DFT results

* amorphous phase of ZrSiO4, reaction Si-O + H2O → Si-OH + H-O of one molecule with one Si-O bond, one site chosen for a low-lying TS, bond length 1.64 Å, attacked Si neighbors: 4 O, leaving O neighbors: 1 Si + 2 Zr, angles to the bond: 100°, 137°: rev-vdW-DF2 on r²SCAN+rVV10 geometries (remark: barely checked against measurements; a learned potential made the glass; other bonds change too; probably about 0.2 eV too low, to judge by coupled cluster on molecules; the search is unsure in glasses with a metal; the highest of 2 saddles; includes the molecule's move from another atom, where it may react more easily; the attacked bond doesn't fully break) E_TS − E(lowest state of the molecule beside the bond) 1.12 eV
* clean GaAs(001)-c(4×4)β, strained by +3.0% in its plane, reaction 2 As (top layer) → As2(g) + a dimer vacancy (desorption of a group V dimer) at the two atoms of one dimer (bare As and bare As), central member of a block of dimers, supercell area 1.35 nm²: r²SCAN+rVV10 (remark: not checked against measurements; for the first to leave a perfect terrace; no saddle was found) activation energy 4.38 eV
* clean Si(001)-2×1, reaction PH3(g) → PH2* + H* (dissociative adsorption; PH2 goes to the Si atom and H to the P atom) at the two atoms of one dimer (bare Si and bare P), 2.36 nm² cell: rev-vdW-DF2//r²SCAN+rVV10 (remark: r2SCAN+rVV10 missed its lab check on barriers; a lower path may exist; the adsorbed state is at another site) energy barrier measured from the adsorbed state 0.97 eV
* BPSG oxide with atomic ratios B/Si = 3/14 and P/Si = 2/14 (simulation cell Si28B6P4O75), reaction B-O + HF → B-F + H-O of one molecule with one B-O bond, reaction at the bond whose TS lies lowest of those examined: r²SCAN on r²SCAN+rVV10 geometries (remark: barely checked against measurements; the glass is a bond-switching model; probably about 0.2 eV too low, to judge by coupled cluster on molecules; the molecule may have easier ways to react; the attacked bond doesn't fully break) E_TS − E(lowest state of the molecule beside the bond) 1.00 eV
* amorphous HfO2 with 6.7×10¹⁴ OH/cm², reaction PhSH → SPh* + H* (by S-H scission; PhSH = benzenethiol), lateral cell area: 1.19 nm²: optB88-vdW//r²SCAN+rVV10 (remark: r2SCAN+rVV10 missed its lab check on barriers; one patch of a glass that a learned potential made) reaction barrier from the adsorbed state 0.13 eV, transition-state level, with the zero of energy at the separated reactants -0.99 eV
* Ir(111) with 5.9 Cl per nm² on its terrace, etch step *IrCl3 + *Cl → IrCl4(g) (the Ir is an adatom, and takes Cl from the terrace), 1.02 nm² cell: rev-vdW-DF2//r²SCAN+rVV10 (remark: not checked against measurements) activation energy 0.49 eV, reverse barrier height referenced to the adsorbed products 0.04 eV
* amorphous SiO2 with 4.1×10¹⁴ OH/cm², reaction BuNH2 → C4H10N* + H* (by N-H scission, opening one of the surface's Si-O bonds; BuNH2 = butylamine), lateral cell area: 1.45 nm²: r²SCAN+rVV10 (remark: this method missed its lab check on barriers; one patch of a glass that a learned potential made; the slab has a lower form) reaction barrier from the adsorbed state 1.56 eV, transition-state level, with the zero of energy at the separated reactants 0.25 eV
* otherwise bare Si(001)-(2×1) with one Sn atom immediately beneath the site, reaction H* + H* → H2(g) (recombinative desorption) at neighbouring atoms of two dimers in one row (Si-H and Si-H), 2.36 nm² slab cell: r²SCAN+rVV10 (remark: this method missed its lab check on barriers) activation energy 2.03 eV, E_b,rev referenced to the adsorbed products 0.25 eV
* amorphous TiO2 with 4.1×10¹⁴ OH/cm², reaction HfI4 → HfI3* + I*, lateral cell area: 1.46 nm²: HSE06-D3(BJ)//r²SCAN+rVV10 (remark: r2SCAN+rVV10 missed its lab check on barriers; one patch of a glass that a learned potential made) reaction barrier from the adsorbed state 1.01 eV, transition-state level, with the zero of energy at the separated reactants -1.76 eV
* otherwise hydrogen-terminated Si(001)-2×1 surface, reaction CH2CH(CH3)2* → H* + CH2C(CH3)2(g) (β-hydride elimination; the group's β H atom goes to the Si atom that bore the alkyl) at the two atoms of one dimer (Si-CH2CH(CH3)2 and Si-H), periodic cell with a 2.36 nm² cross section: rev-vdW-DF2//r²SCAN+rVV10 (remark: not checked against measurements) activation energy 2.74 eV, reverse activation barrier E_a,r with respect to the adsorbed products 1.54 eV
* Cu2O(100) with 5.6 bridging OH per 100 Å² (model for the native oxide on copper), reaction butanal → C4H7O* + H* (by C-H scission), lateral cell area: 1.43 nm²: rev-vdW-DF2//r²SCAN+rVV10 (remark: r2SCAN+rVV10 missed its lab check on barriers) reaction barrier from the adsorbed state 1.52 eV, transition-state level, with the zero of energy at the separated reactants 0.89 eV
* AlN(10-10), outermost Al atoms each bonded to one NH2, outermost N atoms each bonded to one H, reaction N-H* + ZrCp(NMe2)3 → N-Zr(C5H5)(NMe2)2* + HNMe2 (first ligand exchange), 0.93 nm² slab cell: HSE06-D3(BJ)//r²SCAN+rVV10 (remark: r2SCAN+rVV10 missed its lab check on barriers) energy barrier measured from the adsorbed state 0.96 eV, ΔE‡ measured from the infinitely separated reactants -0.02 eV, E_b,rev referenced to the adsorbed products 0.26 eV